First-principles data

Crystal; Symmetry; Functional; Remark; Formation energy [eV per atom]
CoCu3Al4; Cmmm; PBEsol; -; -0.33
MnPb2; I4/mcm; LDA; not the ground state; 0.34
RuCu3Al6; P3m1; PET-OMat-S (machine-learned potential); -; -0.32
Co4NiAl5; P4/mmm; MS1; doubtful: it includes the strain energy of another functional's geometry; -0.67
V2AgTe4; P3m1; r2SCAN+rVV10; -; -0.30
BaAu2HfS4; I222; r2SCAN; -; -1.30
1:2 ordered perovskite Ba3MgTa2O9; -; MACE-MPA-0 (machine-learned potential); -; -3.16
Cd3ZnHg2O6; C2/c; r2SCAN; -; -0.96
Mg2CoPN4; I-42m; vdW-DF-C09; doubtful: it includes the strain energy of another functional's geometry; -0.74
Sc3Ga; P63/mmc; r2SCAN; -; -0.36
Ti2Fe2Rh2GaAl; P-4m2; r2SCAN+rVV10; -; -0.67
SnPb5SeTe5; Pm; r2SCAN; -; -0.49